α-cristobalite SiO2(101) with single silanols (one OH per surface Si) at 4.9 per nm², reaction O-SnMe(NMe2)2* + O3 → O-Sn(NMe2)2(OOOMe)* (oxidant's insertion; following O-H* + SnMe(NMe2)3 → O-SnMe(NMe2)2* + HNMe2; the grafted Sn is bonded to one O of the surface), 1.63 nm² slab cell
functional: r²SCAN+rVV10
remark: a structure isn't fully relaxed; its electronic state is in doubt
net Bader charge of the reacting Sn atom at the saddle point: 2.30 e
net Bader charge of the reacting C atom at the saddle point: -0.24 e